First-principles data

| Compound | Symmetry | Case | Method | Remark | Result |
|---|---|---|---|---|---|
| PoBiBr | P3m1 | - | r2SCAN+D3(BJ) | - | elastic stiffness constant C33 30.34 GPa; elastic stiffness constant C44 12.23 GPa; Poisson's ratio (Hill) 0.269 |
| NiAs-type scandium monotelluride | P63/mmc | +0.75% shear strain between [1-100] and [11-20] | MS0 | doubtful | Fermi velocity averaged over the Fermi surface 3.263 10⁵ m/s |
| Ni3Pt3TiHf | Fmmm | at 6 GPa | r²SCAN | - | volume per atom 13.5 Å³ per atom |
| Y2Ni2O7 | Fd-3m | - | HSE06 | - | a 9.763 angstrom; density ρ 5.814 g/cm3; mean nearest-neighbor separation 1.947 angstrom |
| CdGa2Te4 | P-42m | on the lattice of MgGa2Te4 | MS2 | - | calculated energy band gap 0.87 eV |
| YRu2Cd3 | P6/mmm | at 15 GPa | r²SCAN | - | a 5.254 angstrom; lattice constant c 4.503 angstrom; density ρ 9.691 g/cm3; mean nearest-neighbor separation 2.724 angstrom; shortest center-to-vertex distance in the Y coordination polyhedron 3.033 angstrom; maximum first-shell bond length around yttrium 3.033 angstrom |
| RhRuZrMg | P-42m | - | PBEsol | - | formation energy from the elements -0.52 eV atom⁻¹ |
| sodium lanthanum titanate | P4/mmm | +1.6% uniaxial strain along [110], other dimensions held | AM05 | - | calculated E_g^dir 2.081 eV |
| ScGaSi2 | P-3m1 | - | r²SCAN | - | calculated energy band gap 0.00 eV |
| CuZnO2 | Pmmn | - | PBEsol | - | density ρ 7.040 g/cm3; mean nearest-neighbor separation 2.071 angstrom; a 3.031 angstrom; lattice constant b 4.143 angstrom; lattice constant c 6.045 angstrom; mean bond length between the Cu site and its 6 nearest neighbours 2.121 angstrom |
| p-chloranil (C6Cl4O2) | - | at 1.5 GPa | rVV10 | doubtful | electron band mass 2.88 m₀ |
| Sc3ZnO | Cmcm | - | MACE-MPA-0 (machine-learned potential) | - | K_0 93 GPa |
| Co6Nb7 | R-3m | at 16 GPa | r²SCAN | - | a 4.847 angstrom; lattice constant c 25.34 angstrom; density ρ 9.700 g/cm3; mean nearest-neighbor separation 2.474 angstrom; shortest center-to-vertex distance in the Nb coordination polyhedron 2.447 angstrom; maximum first-shell bond length around niobium 3.075 angstrom |
| GaSc5Te4 | I4/m | at 1 GPa | PBEsol | - | volume per atom 23.5 Å³ per atom |
| C2H12Al2N2 | P21/c | - | r2SCAN+D3(BJ) | - | formation energy from the elements -0.17 eV atom⁻¹ |
| Mo3Nb3SiGe | R3 | - | r²SCAN | - | formation energy from the elements -0.39 eV atom⁻¹ |